Calculated properties

According to r2SCAN+rVV10 shifted to the HSE06 gap, OsSe₂Cl₁₂ (Fdd2) has a calculated offset of the absorption onset above the band gap of 0.09 eV, a direct absorption onset at α = 10 μm⁻¹ of 2.89 eV, a direct-transition absorption coefficient α(589 nm) of 1.0 per μm and a theoretical maximum power conversion efficiency of a 0.5 μm thick solar cell from direct absorption of 16.3 %.

At the r2SCAN+rVV10 level, U₂YTl₃Se₆ (C2/m) shows a ⟨V_Bader⟩(Tl) of 31.1 Å³, a ⟨V_Bader⟩(Y) of 15.6 Å³, a ⟨V_Bader⟩(U) of 22.5 Å³ and a ⟨V_Bader⟩(Se) of 33.6 Å³.

According to r2SCAN, SnAg₂SiS₄ (Pmn2₁) has a modulus of rigidity (G) of 14.1 GPa, an elastic modulus of 38.3 GPa, a ν of 0.36, a D_calc of 4.47 g cm⁻³, a bulk modulus B of 42.8 GPa and a universal anisotropy factor AU of 3.1.

According to r2SCAN, Pd₄CaSb₂ (P4₂/mnm) has an ε′(633 nm) of -6.5 and an Im(ε) at 633 nm of 13.